Simulation summary

cubic FeCdBaH₆ [F4̄3m], cell parameters taken from BaSrFeH₆ by DFT-PBEsol -> mean distance to the nearest neighbour 1.843 Å, mean distance from the Cd site to its 12 nearest neighbours 2.702 Å
NaLiTi2O4 [C2/m], +2% biaxial strain in the (001) plane, other dimensions held by DFT-PBEsol -> mean distance to the nearest neighbour 2.096 Å, shortest distance from O to its first shell of neighbours 2.035 Å, longest distance from O to its first shell of neighbours 2.314 Å
tetragonal Ni₆FeMn [P4/mmm], (100) plane strained biaxially by +1.5%, remaining dimensions unchanged by DFT-PBEsol -> mean distance to the nearest neighbour 2.477 Å, shortest distance from Fe to its first shell of neighbours 2.472 Å, longest distance from Fe to its first shell of neighbours 2.493 Å
orthorhombic Zn₃Cd₂MgO₆ [C222], +4.5% shear deformation between [100] and [010] by DFT-PBE -> mean distance to the nearest neighbour 2.038 Å, shortest distance from Mg to its first shell of neighbours 1.993 Å, longest distance from Mg to its first shell of neighbours 1.999 Å
orthorhombic Ni₂Au [Immm], cell parameters taken from PtNi₂ by DFT-PBEsol -> mean distance to the nearest neighbour 2.517 Å, mean distance from the Au site to its 12 nearest neighbours 2.585 Å
tetragonal WTiO₅ [I4mm], cell parameters taken from NbWO₅ by DFT-PBEsol -> mean distance to the nearest neighbour 1.866 Å, mean distance from the Ti site to its 5 nearest neighbours 1.924 Å
cubic SnAuAg₂ [F4̄3m], cell parameters taken from Li₂AuSn by DFT-r2SCAN -> mean distance to the nearest neighbour 2.804 Å, mean distance from the Ag site to its 8 nearest neighbours 2.804 Å
In2PAs [P-4m2], +4.5% shear strain between [001] and [100] by DFT-PBEsol -> mean distance to the nearest neighbour 2.565 Å, shortest distance from As to its first shell of neighbours 2.603 Å, longest distance from As to its first shell of neighbours 2.641 Å
orthorhombic CrHfN [Cmmm], +2.25% shear deformation between [100] and [001] by DFT-PBE -> mean distance to the nearest neighbour 2.040 Å, shortest distance from Hf to its first shell of neighbours 2.220 Å, longest distance from Hf to its first shell of neighbours 2.224 Å
rhombohedral TiSSe [R3m], cell parameters taken from MoSSe by PBE+D3(BJ) -> mean distance to the nearest neighbour 2.429 Å, mean distance from the Ti site to its 6 nearest neighbours 2.459 Å
orthorhombic TaTiSi₄ [F222], uniaxially strained by -2.4% along [100], zero transverse strain by DFT-PBE -> mean distance to the nearest neighbour 2.533 Å, shortest distance from Ta to its first shell of neighbours 2.582 Å, longest distance from Ta to its first shell of neighbours 2.827 Å
monoclinic Hf₂In₂O₇ [C2/m], +1.5% shear deformation between [010] and [100] by DFT-PBE -> mean distance to the nearest neighbour 2.000 Å
TlGaSeTe [R3m], +2.4% shear strain between [1-100] and [0001] by PBE+D3(BJ) -> mean distance to the nearest neighbour 2.656 Å, shortest distance from Ga to its first shell of neighbours 2.569 Å, longest distance from Ga to its first shell of neighbours 2.631 Å
ReSTe, 2D form by DFT-PBEsol -> mean distance to the nearest neighbour 2.497 Å, height between the outermost atoms 3.549 Å, lattice constant a 3.196 Å, mean distance from the Re site to its 6 nearest neighbours 2.571 Å
tetragonal ordered CsCl₀.₂Br₀.₈ [I4/m], +1.5% shear deformation between [100] and [001] by DFT-PBEsol -> mean distance to the nearest neighbour 3.516 Å, shortest distance from Cs to its first shell of neighbours 3.475 Å, longest distance from Cs to its first shell of neighbours 3.624 Å
WSO₆, 2D form by DFT-PBEsol -> mean distance to the nearest neighbour 1.650 Å, height between the outermost atoms 7.853 Å, lattice constant a 3.117 Å, lattice constant b 3.919 Å, mean distance from the S site to its 5 nearest neighbours 1.926 Å